Simulation summary

## Mg2Al2Se5 (P-3m1)
r2SCAN+rVV10 results
net magnetic moment μ: 0.00 Bohr magnetons per atom

## GdRhIn2 (Cmcm)
r2SCAN results
net magnetic moment μ: 1.85 Bohr magnetons per atom

## Ca3NF3 (Pm-3m)
r2SCAN+rVV10 results
net magnetic moment μ: 0.00 Bohr magnetons per atom

## TeSe2 (R-3m)
r2SCAN+rVV10 results
net magnetic moment μ: 0.00 Bohr magnetons per atom

## NbMoS4 (Pm)
rev-vdW-DF2 results
net magnetic moment μ: 0.00 Bohr magnetons per atom

## Fe8VO4(PO4)7 (P1)
r2SCAN+U results
net magnetic moment μ: 0.00 Bohr magnetons per atom

## Sr4Nb3O10 (I4/mmm)
r2SCAN results
net magnetic moment μ: 0.00 Bohr magnetons per atom

## Mn11Sb8 (Pnma)
r2SCAN results
net magnetic moment μ: 0.00 Bohr magnetons per atom

## Na2HPO3·5H2O (Pmn21)
r2SCAN results
net magnetic moment μ: 0.00 Bohr magnetons per atom

## Zr8C3N4 (C2/m)
PBEsol results
net magnetic moment μ: 0.00 Bohr magnetons per atom

## Ca24Mg7ZnO32 (Fmmm)
r2SCAN0 results
net magnetic moment μ: 0.00 Bohr magnetons per atom

## Nd5AgTe4 (I4/m)
r2SCAN results
remark: 4f moments left out
net magnetic moment μ: 0.00 Bohr magnetons per atom

## Ga2IrO6 (Pnnm)
r2SCAN results
net magnetic moment μ: 0.00 Bohr magnetons per atom

## AgAs2 (P21/c)
r2SCAN results
net magnetic moment μ: 0.00 Bohr magnetons per atom

## AgNb2Te4 (C2/m)
PBEsol results
net magnetic moment μ: 0.00 Bohr magnetons per atom

## HfVSi (Pnma)
r2SCAN results
remark: the magnetic order is undecided
net magnetic moment μ: 0.00 Bohr magnetons per atom

## Ti2Sn3O10 (Cmm2)
HSE06 results
net magnetic moment μ: 0.00 Bohr magnetons per atom

## Sr2CuCrO3S (P4/nmm)
r2SCAN+rVV10 results
net magnetic moment μ: 0.00 Bohr magnetons per atom

## MnIrO4 (Cmmm)
r2SCAN results
net magnetic moment μ: 0.35 Bohr magnetons per atom

## TaNiGe (Pnma)
r2SCAN results
net magnetic moment μ: 0.00 Bohr magnetons per atom

## La3Ta2P2N4 (I4/mmm)
r2SCAN results
net magnetic moment μ: 0.00 Bohr magnetons per atom

## Ba3SbBO3 (P6_3/mmc)
r2SCAN results
net magnetic moment μ: 0.00 Bohr magnetons per atom

## Cu6MoO8 (Pm-3)
r2SCAN results
remark: the magnetic order is undecided
net magnetic moment μ: 0.00 Bohr magnetons per atom

## K3Pt4In4 (I-43m)
r2SCAN results
net magnetic moment μ: 0.00 Bohr magnetons per atom

## ScTaO4 (C2/m)
r2SCAN results
net magnetic moment μ: 0.00 Bohr magnetons per atom

## BeP2 (C2/c)
r2SCAN results
net magnetic moment μ: 0.00 Bohr magnetons per atom

## Ir2ZnAl (P4/mmm)
r2SCAN results
net magnetic moment μ: 0.00 Bohr magnetons per atom

## In5P3Te3 (Cm)
HSE06 results
net magnetic moment μ: 0.00 Bohr magnetons per atom

## LaNb3O9 (Cmcm)
r2SCAN results
net magnetic moment μ: 0.00 Bohr magnetons per atom

## In2AlAs3 (I-4m2)
r2SCAN+rVV10 results
net magnetic moment μ: 0.00 Bohr magnetons per atom

## LaCo10Ga3 (Fmm2)
r2SCAN results
net magnetic moment μ: 1.09 Bohr magnetons per atom

## ZrMoSb4 (Cm)
r2SCAN results
net magnetic moment μ: 0.00 Bohr magnetons per atom